First-principles data

| crystal | system | theory | remark | energy barrier for the surface reaction from the adsorbed initial state [eV] |
|---|---|---|---|---|
| elementary reaction SiH2Cl2* → SiH2Cl* + Cl* on the Si-terminated (111) surface of C54-phase TiSi2 at a preadsorbed F coverage of 15.4 nm⁻² | slab area 1.36 × 10⁻¹⁴ cm² per cell | optB88-vdW//rev-vdW-DF2 | the same calculation in rev-vdW-DF2 missed its lab check on clean surfaces' barriers; the surface itself rearranges; the layer rearranges into a lower form than its reference; the layer has a lower arrangement that the search missed; counts from the reactant's rearranged layer; may include a further rebuilding of the surface | 1.66 |